When orthorhombic PrFe2Co3Si3 (Cmcm, #63) is calculated with GGA-PBE, the V/N is 14 Å^3/atom.

We ran GGA-PBE on hexagonal Zn4InGaO7 (P63/mmc, #194) ((0001) in-plane biaxial strain of +1.2%) and found that its V/N is 12 Å^3/atom.

When rhombohedral BiAlO3 (R3m, #160) is calculated with GGA-PBE, the V/N is 12 Å^3/atom.

We ran LDA on trigonal ordered AlP0.5As0.5 (P3m1, #156) and found that its VRH shear modulus G is 44.35 GPa, its Hill-averaged Young's modulus is 112.5 GPa, its elastic stiffness constant C11 is 146.7 GPa, its elastic stiffness constant C12 is 55.08 GPa and its elastic stiffness constant C13 is 39.81 GPa.

When CrPbO4 (Cmmm) is calculated with GGA-PBEsol, the magnetic moment is 0.3 Bohr magnetons per atom.

When rhombohedral CoNi2Pd2 (R3m, #160) is calculated with PET-OMat-S (machine-learned potential), the elastic stiffness constant C44 is 66.44 GPa, the ν_VRH is 0.316, the longitudinal sound velocity vl (polycrystalline) is 5.298 km/s, the polycrystalline transverse sound velocity is 2.751 km/s and the Debye temperature ΘD from the average sound velocity is 391.6 K.

We ran GGA-PBE on rhombohedral LuInO3 (R-3c, #167) and found that its ΔHf is -2.4 eV per atom.

We ran PBE+D3(BJ) on trigonal ordered AlSe0.75S0.25 (P3m1, #156) ((0001) in-plane biaxial strain of +2.4%) and found that its harmonic mean of the directional hole effective masses is 0.427 mₑ, its E(ε) − E(0) is 8.980 meV atom⁻¹ and its average in-plane normal stress (+ tensile, − compressive) is 2.575 GPa.

When a sheet of NbWS2Se2 (+1.5% biaxial strain in its plane) is calculated with GGA-PBEsol (remark: doubtful), the electron work function is 5.8 eV.

When tetragonal YIn4N5 (I4/m, #87) is calculated with GGA-PBEsol, the V/N is 13 Å^3/atom.

When hexagonal ScNbN2I2 (P-6m2, #187) (uniaxial [0001] strain of -1.5%) is calculated with PBE+D3(BJ), the near-Fermi-level density of states (DOS, window half-width ≈ 0.2 eV) is 0.583 states/eV per atom, the E(ε) − E(0) is 0.875 meV atom⁻¹ and the σ_uniaxial (tensile > 0) is -0.917 GPa.

We ran GGA-PBEsol on Ga2PSb (P-4m2) (P-4m2 order with 17% unlike pairs) and found that its V/N is 24 Å^3/atom.

When B2 MgSc (uniaxial [110] strain of +1%) is calculated with LDA, the near-Fermi-level density of states (DOS, window half-width ≈ 0.2 eV) is 1.270 states/eV per atom, the average electron speed at the Fermi level is 2.850 10⁵ m/s, the E(ε) − E(0) is 0.372 meV atom⁻¹ and the σ_uniaxial (tensile > 0) is 0.626 GPa.

When tetragonal Ba2SrTi3O9 (P4mm, #99) ((100) in-plane biaxial strain of -1.5%) is calculated with MACE-MPA-0 (machine-learned potential), the E(ε) − E(0) is 3.988 meV atom⁻¹ and the average in-plane normal stress (+ tensile, − compressive) is -3.454 GPa.

When Al2CS (R3m) (-3% biaxial strain in the (0001) plane) is calculated with GGA-PBE, the computed lowest direct band-gap energy E_dir is 1.679 eV.

When In2GaP3 (P3m1) is calculated with HSE, the computed band gap is 1.5 eV.